Simulation summary

free-standing (011) slab of monoclinic (P21/c) ZrO2 with 8 cation layers, 1 HCl adsorbed on each surface per 38 Å² cell | r2SCAN+rVV10 (remark: not checked against measurements) | eff. coordination no., cation layer 1 from the surface, avg. of both faces 5.9 | eff. coordination no., cation layer 2 from the surface, avg. of both faces 6.7 | eff. coordination no., cation layer 3 from the surface, avg. of both faces 6.8 | eff. coordination no., cation layer 4 from the surface, avg. of both faces 6.7
vacuum-separated HfO2 (112) slab containing 8 cation planes and constructed from the tetragonal structure (space group P42/nmc), Miller indices refer to a 3.6 × 3.6 × 5.2 Å cell, 3 O per 36 Å² cell on each surface replaced by 2 F each | r2SCAN+rVV10 (remark: not checked against measurements; the film left that phase as it relaxed, and what it became depends on the search) | eff. coordination no., cation layer 1 from the surface, avg. of both faces 5.7 | eff. coordination no., cation layer 2 from the surface, avg. of both faces 6.7 | eff. coordination no., cation layer 3 from the surface, avg. of both faces 6.7 | eff. coordination no., cation layer 4 from the surface, avg. of both faces 6.0
a free-standing (110) film of 8 cation layers cut from polar orthorhombic (Pca21) Hf0.5Zr0.5O2, polar axis c, Hf and Zr in alternate planes, with 1 × (O replaced by NH) on each face per 37 Å² cell | r2SCAN+rVV10 (remark: not checked against measurements) | eff. coordination no., cation layer 1 from the surface, avg. of both faces 5.3 | eff. coordination no., cation layer 2 from the surface, avg. of both faces 6.5 | eff. coordination no., cation layer 3 from the surface, avg. of both faces 6.9 | eff. coordination no., cation layer 4 from the surface, avg. of both faces 6.8